Simulation summary

Compound, Space group, System, Theory, Atomic volume [Å³ per atom]
Ga₂InSb₃, "I-4m2, #119", pressurized to 1 GPa, PET-MAD-S 1.6+D3(BJ) (machine-learned potential), 29.8